aluminum tantalum oxide (AlTa2O6) in Cmmm, (100) surface plane by r²SCAN => ionization potential (IP) 4.5 eV
orthorhombic ruthenium ditelluride(101) by r²SCAN => ionization potential (IP) 4.8 eV
As2SeS2(100) in P2_1/c by r²SCAN+rVV10 => ionization potential (IP) 5.7 eV
theta-alumina(100) by r²SCAN => ionization potential (IP) 7.1 eV
barium borophosphate(10-10) in P3_221 by r²SCAN+rVV10 => ionization potential (IP) 6.7 eV
barium chromium tantalum oxide (Ba2CrTaO6) in P6_3/mmc, (11-20) surface plane by r²SCAN+U => ionization potential (IP) 5.0 eV
gamma-magnesium orthogermanate(100) by r²SCAN => ionization potential (IP) 7.7 eV
lithium beryllium arsenide (LiBeAs) in P4/nmm, (001) surface plane by r²SCAN => ionization potential (IP) 3.3 eV